First-principles data

With HSE06+D3, we obtain for Sc2SSe2 (R-3m) a density of 3.997 g/cm³, a mean distance to the nearest neighbour of 2.617 Å, a lattice constant a of 3.787 Å, a lattice constant c of 28.09 Å and a mean distance from the Sc site to its 6 nearest neighbours of 2.667 Å.
With DFT-r2SCAN, we obtain for MoVSi (P4/nmm) a density of 7.025 g/cm³, a mean distance to the nearest neighbour of 2.500 Å, a lattice constant a of 3.475 Å, a lattice constant c of 6.851 Å and a mean distance from the Mo site to its 5 nearest neighbours of 2.543 Å.
With DFT-r2SCAN, we obtain for lithium stannate (C2/c) a density of 4.263 g/cm³, a mean distance to the nearest neighbour of 1.925 Å, a lattice constant a of 9.980 Å, a lattice constant b of 5.803 Å, a lattice constant c of 5.846 Å and a β of the conventional cell of 123.8 °. Experimentally, Li2SnO3 (β, C2/c) has a density of 4.98 g/cm³ (single crystal, X-ray density, X-ray diffraction).
With DFT-r2SCAN, we obtain for CuAgMnSbS4 (I-4) a density of 4.438 g/cm³, a mean distance to the nearest neighbour of 2.365 Å, a lattice constant a of 5.685 Å, a lattice constant c of 11.03 Å, a mean distance from Cu to its 4 nearest neighbours of 2.287 Å and a mean distance from Ag to its 4 nearest neighbours of 2.543 Å.
With DFT-PBEsol, we obtain for BiTeS (P1) a density of 6.691 g/cm³, a mean distance to the nearest neighbour of 2.639 Å, a mean distance from S to its nearest neighbour of 2.521 Å and a mean distance from Te to its nearest neighbour of 2.683 Å.
Calculations on Lu4HfZrN6 (C2/m) with DFT-r2SCAN yield a density of 11.51 g/cm³, a mean distance to the nearest neighbour of 2.305 Å, a lattice constant a of 17.18 Å, a lattice constant b of 3.290 Å, a lattice constant c of 5.702 Å and a β of the conventional cell of 109.4 °.
With DFT-r2SCAN, we obtain for indium niobate (C2/m) a density of 5.273 g/cm³, a mean distance to the nearest neighbour of 1.911 Å, a lattice constant a of 10.09 Å, a lattice constant b of 9.241 Å, a lattice constant c of 8.008 Å and a β of the conventional cell of 113.5 °.
Calculations on MgScNO (Pmma) with DFT-r2SCAN yield a density of 3.340 g/cm³, a mean distance to the nearest neighbour of 2.055 Å, a lattice constant a of 4.392 Å, a lattice constant b of 3.728 Å, a lattice constant c of 6.028 Å and a mean distance from the Sc site to its 4 nearest neighbours of 2.122 Å.
Calculations on RhCu2Mg3 (P4/mmm) with DFT-r2SCAN yield a density of 5.569 g/cm³, a mean distance to the nearest neighbour of 2.686 Å, a lattice constant a of 3.126 Å, a lattice constant c of 9.244 Å and a mean distance from the Cu site to its 14 nearest neighbours of 2.885 Å.
Calculations on Sc2O2Se (P-3m1) with DFT-PBEsol yield a density of 4.765 g/cm³, a mean distance to the nearest neighbour of 2.246 Å, a lattice constant a of 3.550 Å and a mean distance from the Sc site to its 4 nearest neighbours of 2.113 Å.
With DFT-r2SCAN, we obtain for TiAgZnGa (Pmmm) a density of 7.669 g/cm³, a mean distance to the nearest neighbour of 2.718 Å, a lattice constant a of 3.642 Å, a lattice constant b of 4.035 Å, a lattice constant c of 4.286 Å and a mean distance from the Ag site to its 12 nearest neighbours of 2.824 Å.
Calculations on HfNb2Si2C5 (P3m1) with DFT-r2SCAN yield a density of 6.156 g/cm³, a mean distance to the nearest neighbour of 1.995 Å, a lattice constant a of 3.285 Å, a lattice constant c of 13.87 Å and a mean distance from the Hf site to its 4 nearest neighbours of 2.121 Å.
With DFT-r2SCAN, we obtain for Ta3Ag (Pm-3n) a density of 15.25 g/cm³, a mean distance to the nearest neighbour of 2.684 Å, a lattice constant a of 5.214 Å and a mean distance from the Ag site to its 12 nearest neighbours of 2.915 Å.
With DFT-HSE06, we obtain for CdZn3Te4 (Pmm2) a density of 5.574 g/cm³, a mean distance to the nearest neighbour of 2.684 Å, a lattice constant a of 4.410 Å, a lattice constant b of 8.846 Å, a lattice constant c of 6.254 Å and a mean distance from Te to its 4 nearest neighbours of 2.708 Å.
With DFT-r2SCAN, we obtain for BCT-zinc oxide a density of 5.473 g/cm³, a mean distance to the nearest neighbour of 1.939 Å, a lattice constant a of 5.513 Å, a lattice constant c of 3.249 Å and a mean distance from the Zn site to its 4 nearest neighbours of 1.974 Å. In the lab, ZnO (wurtzite, P63mc) shows a density of 5.67 g/cm³ (300 K).
Calculations on AlGa3S2Se4 (Cm) with DFT-r2SCAN yield a density of 3.710 g/cm³, a mean distance to the nearest neighbour of 2.301 Å, a lattice constant a of 13.24 Å, a lattice constant b of 7.013 Å, a lattice constant c of 6.987 Å and a β of the conventional cell of 121.8 °.
Calculations on VFe4 (I4/mmm) with DFT-r2SCAN (remark: doubtful) yield a density of 7.586 g/cm³, a mean distance to the nearest neighbour of 2.495 Å, a lattice constant a of 2.906 Å, a lattice constant c of 14.22 Å and a mean distance from the V site to its 8 nearest neighbours of 2.509 Å.
With DFT-r2SCAN, we obtain for BeCd2ZnSe4 (R3m) a density of 5.261 g/cm³, a mean distance to the nearest neighbour of 2.445 Å, a lattice constant a of 4.063 Å, a lattice constant c of 40.73 Å and a mean distance from the Se site to its first shell of neighbours of 2.495 Å.
Calculations on MnIrGa (I4mm) with DFT-PBEsol (remark: not the ground state) yield a density of 13.56 g/cm³, a mean distance to the nearest neighbour of 2.543 Å, a lattice constant a of 2.716 Å, a lattice constant c of 10.52 Å and a mean distance from the Ir site to its 14 nearest neighbours of 2.767 Å.
Calculations on Ti2TaWN4 (I4/mmm) with DFT-PBEsol yield a density of 10.97 g/cm³, a mean distance to the nearest neighbour of 2.129 Å, a lattice constant a of 4.284 Å, a lattice constant c of 8.521 Å and a mean distance from the W site to its 6 nearest neighbours of 2.137 Å.
With DFT-HSE06, we obtain for RbNCO (R3m) a density of 2.258 g/cm³, a mean distance to the nearest neighbour of 1.641 Å, a lattice constant a of 4.454 Å, a lattice constant c of 16.37 Å and a mean distance from the Rb site to its 6 nearest neighbours of 2.990 Å.
With DFT-r2SCAN, we obtain for Rh2CuSi2 (P4/mbm) a density of 8.274 g/cm³, a mean distance to the nearest neighbour of 2.459 Å, a lattice constant a of 6.877 Å, a lattice constant c of 2.763 Å and a mean distance from the Cu site to its 14 nearest neighbours of 2.840 Å.
Calculations on Ca2FeAgO6 (R-3) with DFT-PBEsol yield a density of 5.018 g/cm³, a mean distance to the nearest neighbour of 1.964 Å, a lattice constant a of 5.521 Å, a lattice constant c of 12.78 Å and a mean distance from the Ca site to its 9 nearest neighbours of 2.565 Å.
Calculations on La2Cu2GeSn (P-6m2) with DFT-r2SCAN yield a density of 6.979 g/cm³, a mean distance to the nearest neighbour of 2.790 Å, a lattice constant a of 4.437 Å, a lattice constant c of 8.322 Å and a mean distance from the La site to its 14 nearest neighbours of 3.424 Å.